DFT results

Formula, Case, Method, Bader charge on the reacting Ti atom in the transition state [e], Bader charge on the reacting N atom in the transition state [e], Bader charge on the reacting C atom in the transition state [e], Bader charge on the reacting H atom in the transition state [e]
pristine (100) surface of TiN, "reaction ZnEt2 → C4H9Zn* + H* (by C-H scission, with the H going to the surface's N; ZnEt2 = diethylzinc), surface cell area 1.16 nm²", r2SCAN+rVV10, 1.87, -1.73, -0.71, 0.36